Calculated properties

monoclinic HfO2(001) slab confined between the (001) faces of two Ti3AlC electrodes, added C atom (bonded to 2 Al at 2.04 to 2.05 Å, 3 Ti at 2.16 to 2.33 Å and 1 Hf at 2.60 Å; 0.5 Å outside the electrode's outer plane) at interstitial C (0.5 Å outside the electrode's outer plane) in a stack | r2SCAN meta-GGA (remark: one small model of the interface; the stack's own moments are left out) | C Bader charge (ground state): -2.57 e
scandium trialuminide (space group Pm-3m), randomly distributed substitutional Zn on Al sites, concentration 8% on the aluminum sublattice, 5.8 per 100 sites overall | DFT (PBEsol) | N(EF): 0.32 states/(eV atom)
amorphous Ga2O3, one Ne atom, at one cell's bottleneck, in a ring of 4 Ga and 4 O atoms, centred 2.03 Å from the nearest atom of the undisturbed glass, closest contact Ne to O 2.20 Å, at the transition state | r2SCAN+rVV10 (remark: a learned potential made the glass) | atoms-in-molecules (AIM) charge on neon: -0.06 e | maximum displacement d_max of any glass atom: 0.33 Å | strain energy E_strain of the host glass: 0.59 eV
amorphous indium gallium zinc oxide with an atomic ratio of In:Ga:Zn = 1:4:1, Zn atom (bonded to 5 O; 3.73 Å from the defect) at an O vacancy (charge +2; the missing O was bonded to 1 In, 1 Ga and 1 Zn; nearest metals Ga at 2.4 Å, Zn at 2.6 Å, In at 2.6 Å, Ga at 2.8 Å and Ga at 2.9 Å) | r2SCAN meta-GGA (remark: such values missed their lab check; a learned potential made the glass) | nuclear quadrupole coupling constant C_Q of ⁶⁷Zn: -22.2 MHz | quadrupole asymmetry parameter η: 0.40
hafnium nitride (space group Fm-3m), unsupported 1.75-nm-thick nanosheet with (110) faces, made, 11-layer slab | PBEsol on rescaled r2SCAN geometries (remark: not checked against measurements) | excess energy with respect to bulk at 0 K: 0.247 eV atom⁻¹ | excess energy per unit nominal surface area at 0 K: 3.05 J/m²
(100) face of β-ZrF4, ligand transfer F* + SiBr4 → Br* + SiFBr3, which hands Br to a top Zr atom (originally bonded to 6 F), A = 1.54 nm² per surface cell | rev-vdW-DF2//r2SCAN+rVV10 (remark: not checked against measurements) | adsorption energy of the unreacted molecule (negative = exothermic): -0.35 eV | ΔE from separated reactants to adsorbed products, prior to desorption: -0.38 eV | net reaction energy including product desorption, relative to the separated reactants, for the lowest-energy surface form found: -0.20 eV
bixbyite indium oxide, defect pair of a C atom occupying an O lattice site and a Mo atom occupying an In lattice site (C_O–Mo_In), charge +1, on the In site with 6 O at 2.13 to 2.23 Å, atom: Mo with 1 C at 1.78 Å and 5 O at 1.95 to 2.43 Å, part of the defect | HSE06 ΔSCF on r2SCAN geometries (remark: such values missed their lab check, which had only other elements) | Mo 3d core-level shift with respect to Mo_In in the +3 charge state: -3.18 eV
GeSe2 with an amorphous structure, reaction Ge-Se + H2O → Ge-OH + H-Se of one molecule with one Ge-Se bond, at a typical Ge–Se–Ge linkage of 95°, breaking bond 2.36 Å, target Ge bonded to 4 Se, leaving Se to 2 Ge | rev-vdW-DF2 on r2SCAN+rVV10 geometries (remark: the same calculation in r2SCAN+rVV10 missed its lab check on reaction energies; a learned potential made the glass; other bonds change too) | net reaction energy E_rxn (reference: molecule in vacuum and empty glass matrix, negative values favorable): 0.31 eV
bare NiAl(110), ordered monolayer of the phosphonic acid C10H6F17O3P (R-PO(OH)2 → RPO3H* + ½ H2, R = 1H,1H,2H,2H-perfluorodecyl), 3.46 molecules per nm², 2 per cell | rev-vdW-DF2 | number of tail bonds in the gauche conformation: 0 per cell | mean count of surface attachment bonds: 2 per molecule | average length of the bonds between the molecule's oxygen and surface aluminum: 1.90 Å
4H-SiC(0001) surface with each topmost Si atom terminated by one OH group, band of the O-H stretch of hydrogen-bonded OH bonded to Si (the 2nd highest in wavenumber of 3 such; one mode per cell) at the reacting site after the step O-H* + HfCl4 → O-HfCl3* + HCl, A_cell = 1.0 nm² | r2SCAN+rVV10 (remark: not checked against measurements; an idealized termination; the product may have lower forms) | out-of-plane IR intensity per cell: 230 km/mol
Si2H6_ads → 2 SiH3_ads on Ir(211) (initial acac coverage 1.6 nm⁻²), 1.82 nm² cell, acac: acetylacetonate | optB88-vdW//rev-vdW-DF2 (remark: not checked against measurements; it may split as it lands; a bond is so stretched that an adsorbate may be little more than its pieces; the layer rearranges into a higher form than its reference, and a lower one may exist; an adsorbed state may be short-lived; the layer has a lower arrangement that the search missed) | ΔE_rxn (species adsorbed separately): -3.56 eV
bare monoclinic HfO2(-111), band of the symmetric C-H stretch of CH3 bonded to N (the lower in wavenumber of 2 such; 2 modes per cell) at the reacting site after the step SiMe2(NMe2)2 → SiMe2(NMe2)* + NMe2*, 1.3 nm² cell | rev-vdW-DF2 (remark: not checked against measurements; the product may have lower forms) | out-of-plane IR intensity per cell: 80 km/mol
bare Ti(0001) surface, ordered monolayer of the thiol C6H6S (R-SH → RS* + ½ H2, R = phenyl), areal density 3.85 nm⁻², 2-molecule supercell | BEEF-vdW on rev-vdW-DF2 geometries (remark: not checked against measurements; r2SCAN+rVV10's magnetism here may be an artefact) | Φ_bare: 4.53 eV
Ca-Zr co-doped wurtzite GaN with 16.7% Ca and 16.7% Zr on the cation sites, (0001) growth plane, 0% biaxial strain, disorder represented by a single quasi-random Ga32Ca8Zr8N48 supercell | r2SCAN+rVV10 | average Bader charge of Ga: 1.63 e | average Bader charge of Ca: 1.45 e | average Bader charge of Zr: 2.27 e | average Bader charge of N: -1.70 e
p(2×2)-reconstructed Ge(100) slab (initially adsorbate-free, tilted dimers) with Br added at a surface density of 12.5 nm⁻², recoil ejection of GeBr2 from the surface, 3.29 eV center-of-mass recoil of GeBr2 along the outward normal, with its Ge atom 1.57 Å below the highest atom and 2 Ge-Ge bonds to the substrate, cell area 1.28 nm², T = 0 K, one trajectory | r2SCAN molecular dynamics | upward displacement of the GeBr2 after 410.79 fs: 3.52 Å | upward displacement of the GeBr2 after 500.79 fs: 4.02 Å | upward displacement of the GeBr2 after 590.79 fs: 4.50 Å | upward displacement of the GeBr2 after 686.79 fs: 5.01 Å
clean InAs(110) surface, reaction Sb (adatom) + As (top layer) → Sb (top layer) + As (adatom) (an adatom's exchange into the top layer), lateral cell area of 1.57 nm² | transition-state theory on HSE06-D3(BJ)//r2SCAN+rVV10 (remark: not checked against measurements) | log10(k/s⁻¹) at 400 °C: 6.7 | log10(k/s⁻¹) at 550 °C: 7.8 | log10(k/s⁻¹) at 700 °C: 8.5
gaseous WCl5(NCMe), name: (acetonitrile)pentachlorotungsten | binary-encounter-Bethe (BEB) theory on G0W0 levels//ωB97X-D3(BJ) (remark: not checked against measurements) | Maxwellian EII rate coefficient at kT_e = 2 eV: 8.5e-16 m³/s | Maxwellian EII rate coefficient at kT_e = 3 eV: 6.9e-15 m³/s | Maxwellian EII rate coefficient at kT_e = 5 eV: 4.4e-14 m³/s | Maxwellian EII rate coefficient at kT_e = 10 eV: 2.2e-13 m³/s
2H-molybdenum disulfide, Mg at an interstitial site (Mg_i) | HSE06 hybrid DFT (remark: a lower state may be missing; a less sure level; may be too deep; a charge may not be stable; this method missed its lab check) | Ec − ε(2+/1+): 0.31 eV | donor ionization energy (1+/0): 0.16 eV
cubic indium phosphide (space group F-43m), Ni atom occupying an In lattice site (Ni_In), defect conc. 1E20/cm3, q = -1, 2 unpaired e⁻, excl. free-carrier scattering | PBEsol (partly with r2SCAN force constants) + T-matrix and Boltzmann transport (remark: the same calculation in r2SCAN missed its lab check on dopants that give free carriers; the defect's scattering is probably a little low; leaves out scattering by the defect's spin or reorientation; from a small supercell, whose images affect the defect strongly; sensitive to a small gap between the defect's levels) | lattice thermal conductivity (LTC) at T = 200 K: 16.0 W/mK | lattice thermal conductivity (LTC) at T = 400 K: 10.4 W/mK | lattice thermal conductivity (LTC) at T = 600 K: 7.71 W/mK
w-aluminum nitride, O at an interstitial site (O_i), spin-polarized, total moment 1 μB at charge state -1 and 0 μB at charge state -2, not the lowest-energy structure but a metastable one at charge state -1 | r2SCAN meta-GGA (remark: one charge is never the lowest (negative U); such values missed their lab check) | reorganisation energy λ for q = -1, starting at the q = -2 equilibrium geometry: 0.79 eV | Huang–Rhys factor S for relaxation in charge state -1 from the geometry of charge state -2: 16 | effective phonon energy ħΩ in charge state -1, along the -1/-2 configuration coordinate: 40 meV | reorganisation energy λ for q = -2, starting at the q = -1 equilibrium geometry: 1.39 eV | Huang–Rhys factor S for relaxation in charge state -2 from the geometry of charge state -1: 28 | effective phonon energy ħΩ in charge state -2, along the -1/-2 configuration coordinate: 45 meV
amorphous indium gallium zinc oxide with an atomic ratio of In:Ga:Zn = 2:1:3, O atom (bonded to 1 In and 3 Zn; 3.56 Å from the defect) at an O vacancy (charge 0; the missing O was bonded to 1 In, 1 Ga and 2 Zn; nearest metals Zn at 1.6 Å, Zn at 1.6 Å, In at 2.0 Å, Ga at 2.3 Å and Zn at 3.3 Å) | HSE06 on r2SCAN geometries (remark: such values missed their lab check; a learned potential made the glass) | oxygen-17 quadrupolar coupling C_Q: -3.28 MHz
gaseous AsCl2Br, name: bromodichloroarsine | binary-encounter-Bethe (BEB) theory on G0W0 levels//ωB97X-D3(BJ) (remark: not checked against measurements) | total ionization cross section at an incident electron energy of 12 eV: 0.433 Å² | total ionization cross section at an incident electron energy of 15 eV: 2.58 Å² | total ionization cross section at an incident electron energy of 20 eV: 6.36 Å² | total ionization cross section at an incident electron energy of 30 eV: 11.1 Å² | total ionization cross section at an incident electron energy of 50 eV: 14.4 Å² | total ionization cross section at an incident electron energy of 70 eV: 14.7 Å²
zirconium silicate (space group I4_1/amd), defect pair of a La atom occupying a Zr lattice site and a La atom occupying a Zr lattice site (La_Zr–La_Zr), charge +2, spin 2, about C2 symmetry, nucleus: Zr with 8 O at 2.05 to 2.30 Å, 2.11 Å from the atom with the most spin, mean of 2 alike | PBEsol on HSE06 geometries (remark: the defect's images may have set the spin's place) | ⁹¹Zr nuclear quadrupole coupling constant (NQCC): 22.8 MHz | N↑ − N↓ in the atom's Voronoi cell: -0.012 electrons
bond scission in SiH3N(C(CH3)(NCH(CH3)2))(CH(CH3)2)* giving iPr-amd* + SiH3* on NiSi(111) with mixed Ni/Si termination, iPr-amd: N,N'-diisopropylacetamidinate | optB88-vdW//rev-vdW-DF2 (remark: the same calculation in rev-vdW-DF2 missed its lab check; a lower, chelated state may have been missed) | forward activation barrier from the adsorbed reactant: 0.79 eV